PET-OMat-S (machine-learned potential) gives GaFe₄W₂V (Pmmm, orthorhombic) a shear modulus (Hill average) of 55.48 GPa, a Young's modulus (Hill average) of 152.0 GPa, a highest zone-centre vibration of the computed cell of 257.9 cm⁻¹, an energy of mixing from V3Fe4Ga and W3Fe4Ga in the Pmmm structure of 23.78 meV/atom, a Poisson's ratio (Hill average) of 0.370 and a longitudinal speed of sound in a polycrystal of 4.830 km/s. MACE-MPA-0 (machine-learned potential) predicts that PdNb₈ (I4/mmm, tetragonal) has a shear modulus (Hill average) of 33.43 GPa, a Young's modulus (Hill average) of 94.38 GPa, an elastic constant C11 of 257.5 GPa, an elastic constant C12 of 143.4 GPa, an elastic constant C13 of 137.8 GPa and an elastic constant C33 of 247.3 GPa. GGA-PBEsol gives Ru₂NaKO₆ (C2/c, monoclinic) (remark: not the ground state) a shear modulus (Hill average) of 9.84 GPa, a Young's modulus (Hill average) of 25.67 GPa, a largest spin moment on one atom of 0.452 μB, a Poisson's ratio (Hill average) of 0.304, a longitudinal speed of sound in a polycrystal of 3.301 km/s and a transverse speed of sound in a polycrystal of 1.751 km/s. rVV10 gives In₈Te₂Se₃S₃ (Cm, monoclinic) a shear modulus (Hill average) of 12.24 GPa, a Young's modulus (Hill average) of 31.93 GPa and a Poisson's ratio (Hill average) of 0.304. GGA-PBEsol predicts that Al3InN4 (Amm2) has a shear modulus (Hill average) of 78.84 GPa, a Young's modulus (Hill average) of 204.9 GPa, an energy of mixing from AlN and InN in the P42/mnm structure of 68.62 meV/atom, a Poisson's ratio (Hill average) of 0.300, a Vickers hardness (empirical estimate) of 11.90 GPa and a longitudinal speed of sound in a polycrystal of 7.997 km/s. SevenNet-l3i5 (machine-learned potential) gives CoCr₈ (I4/mmm, tetragonal) a shear modulus (Hill average) of 72.18 GPa, a Young's modulus (Hill average) of 194.6 GPa, an elastic constant C11 of 275.9 GPa, an elastic constant C12 of 181.1 GPa, an elastic constant C13 of 183.3 GPa and an elastic constant C33 of 268.3 GPa. PET-MAD-S 1.6 (machine-learned potential) gives Zn₃AuMg₄ (R3̄m, rhombohedral) a shear modulus (Hill average) of 25.41 GPa, a Young's modulus (Hill average) of 66.44 GPa, an elastic constant C11 of 114.1 GPa, an elastic constant C12 of 36.92 GPa, an elastic constant C13 of 20.77 GPa and an elastic constant C33 of 131.5 GPa. PET-OMAD-S (machine-learned potential) gives Pb₇MgSeS₇ (Cm, monoclinic) a shear modulus (Hill average) of 25.28 GPa, a Young's modulus (Hill average) of 65.13 GPa, a highest zone-centre vibration of the computed cell of 244.9 cm⁻¹, an energy of mixing from MgPb7Se8 and MgPb7S8 in the C2/m structure of 3.090 meV/atom, a Poisson's ratio (Hill average) of 0.288 and a longitudinal speed of sound in a polycrystal of 3.398 km/s. GGA-PBEsol predicts that K₂RbFrBr₄ (P2/m, monoclinic) has a shear modulus (Hill average) of 6.84 GPa, a Young's modulus (Hill average) of 17.64 GPa, a highest zone-centre vibration of the computed cell of 122.5 cm⁻¹, a Poisson's ratio (Hill average) of 0.290, a longitudinal speed of sound in a polycrystal of 2.508 km/s and a transverse speed of sound in a polycrystal of 1.364 km/s. HSE06 hybrid DFT gives GaInPAs (P222₁, orthorhombic) a shear modulus (Hill average) of 40.85 GPa, a Young's modulus (Hill average) of 101.0 GPa, a Poisson's ratio (Hill average) of 0.237, a Vickers hardness (empirical estimate) of 6.169 GPa, a longitudinal speed of sound in a polycrystal of 4.860 km/s and a transverse speed of sound in a polycrystal of 2.854 km/s. PET-OMat-S+D3(BJ) (machine-learned potential) gives In2SeS (P63mc) a shear modulus (Hill average) of 15.85 GPa, a Young's modulus (Hill average) of 40.60 GPa, an elastic constant C11 of 69.90 GPa, an elastic constant C12 of 26.00 GPa, an elastic constant C13 of 15.80 GPa and an elastic constant C33 of 38.48 GPa. MACE-MPA-0 (machine-learned potential) gives Pt₄Rh₇Ru (P3̄m1, trigonal) a shear modulus (Hill average) of 117.6 GPa, a Young's modulus (Hill average) of 308.1 GPa, an elastic constant C11 of 457.3 GPa, an elastic constant C12 of 190.5 GPa, an elastic constant C13 of 168.6 GPa and an elastic constant C33 of 457.8 GPa. GGA-PBEsol gives Y2ScAlN4 (I-4) a shear modulus (Hill average) of 36.48 GPa, a Young's modulus (Hill average) of 100.7 GPa, an elastic constant C11 of 174.2 GPa and an elastic constant C12 of 126.6 GPa. PET-MAD-S 1.6+D3(BJ) (machine-learned potential) gives RbAlSe2 (C2/c) a shear modulus (Hill average) of 9.77 GPa, a Young's modulus (Hill average) of 24.91 GPa, a highest zone-centre vibration of the computed cell of 454.6 cm⁻¹, a Poisson's ratio (Hill average) of 0.274, a longitudinal speed of sound in a polycrystal of 2.931 km/s and a transverse speed of sound in a polycrystal of 1.635 km/s. PET-MAD-S 1.6 (machine-learned potential) predicts that Ba2La2Zr3TiN10 (I4mm) has a shear modulus (Hill average) of 56.34 GPa, a Young's modulus (Hill average) of 148.3 GPa, a highest zone-centre vibration of the computed cell of 798.8 cm⁻¹, an energy of mixing from BaLaTi2N5 and BaLaZr2N5 in the P4/mmm structure of 3.297 meV/atom, a Poisson's ratio (Hill average) of 0.316 and a longitudinal speed of sound in a polycrystal of 5.937 km/s. MACE-MPA-0 (machine-learned potential) gives PtNiNb₄ (P4mm, tetragonal) a shear modulus (Hill average) of 71.02 GPa, a Young's modulus (Hill average) of 190.9 GPa, an energy of mixing from Nb2Pt and Nb2Ni in the P4/nmm structure of -26.01 meV/atom, a Poisson's ratio (Hill average) of 0.344, a longitudinal speed of sound in a polycrystal of 5.335 km/s and a transverse speed of sound in a polycrystal of 2.601 km/s. SevenNet-0 (machine-learned potential) predicts that Al₃ZnSc₂ (Pmm2, orthorhombic) has a shear modulus (Hill average) of 36.02 GPa, a Young's modulus (Hill average) of 94.45 GPa and a Poisson's ratio (Hill average) of 0.311. PET-OMat-S (machine-learned potential) gives SnIn₃Ag₂Zr₂ (Fmmm, orthorhombic) a shear modulus (Hill average) of 40.95 GPa, a Young's modulus (Hill average) of 105.6 GPa, a highest zone-centre vibration of the computed cell of 202.3 cm⁻¹, an energy of mixing from ZrAgIn2 and ZrAgSn2 in the P4/mmm structure of -16.48 meV/atom, a Poisson's ratio (Hill average) of 0.290 and a longitudinal speed of sound in a polycrystal of 4.051 km/s. SevenNet-0 (machine-learned potential) gives CuAuYMg (F4̄3m, cubic) a shear modulus (Hill average) of 8.88 GPa, a Young's modulus (Hill average) of 25.64 GPa, an elastic constant C11 of 90.84 GPa, an elastic constant C12 of 67.75 GPa, an elastic constant C44 of 7.44 GPa and a Poisson's ratio (Hill average) of 0.443. PET-OMat-S (machine-learned potential) gives Bi₄Ti (P4/mcc, tetragonal) (remark: doubtful: it relaxed to a cell whose proportions differ from the given one's by over 8%) a shear modulus (Hill average) of 12.05 GPa, a Young's modulus (Hill average) of 32.04 GPa, an elastic constant C11 of 42.71 GPa, an elastic constant C12 of 11.25 GPa, an elastic constant C13 of 30.53 GPa and an elastic constant C33 of 91.96 GPa. PET-MAD-S 1.6 (machine-learned potential) predicts that InMg₂Ba₆ (Fmmm, orthorhombic) has a shear modulus (Hill average) of 8.99 GPa, a Young's modulus (Hill average) of 21.82 GPa, a Poisson's ratio (Hill average) of 0.214, a longitudinal speed of sound in a polycrystal of 2.566 km/s, a transverse speed of sound in a polycrystal of 1.548 km/s and an elastic Debye temperature of 139.7 K. PET-OMat-S+D3(BJ) (machine-learned potential) predicts that BiSbSSeTe (Pm, monoclinic) has a shear modulus (Hill average) of 17.25 GPa, a Young's modulus (Hill average) of 43.96 GPa, a highest zone-centre vibration of the computed cell of 237.6 cm⁻¹, an energy of mixing from Sb2SSeTe and Bi2SSeTe in the Pm structure of 0.452 meV/atom and a Poisson's ratio (Hill average) of 0.275. PET-OMAD-S (machine-learned potential) gives RhMo₂Ta₃ (Cmmm, orthorhombic) a shear modulus (Hill average) of 88.55 GPa, a Young's modulus (Hill average) of 235.2 GPa, a Poisson's ratio (Hill average) of 0.328, a longitudinal speed of sound in a polycrystal of 4.895 km/s, a transverse speed of sound in a polycrystal of 2.478 km/s and an elastic Debye temperature of 327.7 K. PET-OMat-S+D3(BJ) (machine-learned potential) predicts that AlGa₄AsSb₄ (Cm, monoclinic) has a shear modulus (Hill average) of 30.75 GPa, a Young's modulus (Hill average) of 77.36 GPa, a Poisson's ratio (Hill average) of 0.258, a Vickers hardness (empirical estimate) of 4.643 GPa, a longitudinal speed of sound in a polycrystal of 4.248 km/s and a transverse speed of sound in a polycrystal of 2.427 km/s. SevenNet-l3i5 (machine-learned potential) predicts that Cr₅V₄ (C2/m, monoclinic) has a shear modulus (Hill average) of 59.51 GPa, a Young's modulus (Hill average) of 164.8 GPa, a highest zone-centre vibration of the computed cell of 304.6 cm⁻¹, a Poisson's ratio (Hill average) of 0.384, a longitudinal speed of sound in a polycrystal of 6.750 km/s and a transverse speed of sound in a polycrystal of 2.926 km/s. SevenNet-0 (machine-learned potential) gives SnNiCoSb (Pmma, orthorhombic) a shear modulus (Hill average) of 36.23 GPa, a Young's modulus (Hill average) of 99.00 GPa, a highest zone-centre vibration of the computed cell of 209.6 cm⁻¹, a Poisson's ratio (Hill average) of 0.366, a longitudinal speed of sound in a polycrystal of 4.468 km/s and a transverse speed of sound in a polycrystal of 2.053 km/s. PET-OMat-S (machine-learned potential) predicts that Ti8Fe6IrRh (I4/mmm) has a shear modulus (Hill average) of 70.41 GPa, a Young's modulus (Hill average) of 187.0 GPa, a highest zone-centre vibration of the computed cell of 337.5 cm⁻¹, an energy of mixing from Ti4Fe3Rh and Ti4Fe3Ir in the P4/mmm structure of -2.512 meV/atom, a Poisson's ratio (Hill average) of 0.328 and a longitudinal speed of sound in a polycrystal of 5.938 km/s. PET-MAD-S 1.6 (machine-learned potential) gives Cu3AgSb4S8 (Pm) a shear modulus (Hill average) of 21.33 GPa, a Young's modulus (Hill average) of 54.52 GPa, a highest zone-centre vibration of the computed cell of 331.1 cm⁻¹, an energy of mixing from CuSbS2 and AgSbS2 in the Pnma structure of 4.175 meV/atom, a Poisson's ratio (Hill average) of 0.278 and a longitudinal speed of sound in a polycrystal of 3.727 km/s. PET-OMat-S (machine-learned potential) predicts that Au₄PtCr₃ (Cmmm, orthorhombic) (remark: not the ground state) has a shear modulus (Hill average) of 43.70 GPa, a Young's modulus (Hill average) of 118.3 GPa, a highest zone-centre vibration of the computed cell of 219.0 cm⁻¹, an energy of mixing from Cr3Pt5 and Cr3Au5 in the Cmmm structure of 30.45 meV/atom, a Poisson's ratio (Hill average) of 0.353 and a longitudinal speed of sound in a polycrystal of 3.691 km/s. PET-OMAD-S (machine-learned potential) predicts that ZnZr₂C (Cmcm, orthorhombic) has a shear modulus (Hill average) of 68.05 GPa, a Young's modulus (Hill average) of 172.7 GPa, a Poisson's ratio (Hill average) of 0.269, a longitudinal speed of sound in a polycrystal of 5.626 km/s, a transverse speed of sound in a polycrystal of 3.163 km/s and an elastic Debye temperature of 417.1 K. PET-OMat-S (machine-learned potential) gives Ni₂Nb₅MnTa₄ (C2/m, monoclinic) a shear modulus (Hill average) of 60.54 GPa, a Young's modulus (Hill average) of 163.8 GPa, a highest zone-centre vibration of the computed cell of 355.0 cm⁻¹, an energy of mixing from Ta2Nb3Ni and Ta2Mn3Ni in the R-3m structure of 12.26 meV/atom, a Poisson's ratio (Hill average) of 0.352 and a longitudinal speed of sound in a polycrystal of 4.861 km/s. PET-OMat-S+D3(BJ) (machine-learned potential) predicts that InSiS₃ (C2/m, monoclinic) has a shear modulus (Hill average) of 20.87 GPa, a Young's modulus (Hill average) of 51.95 GPa and a Poisson's ratio (Hill average) of 0.244.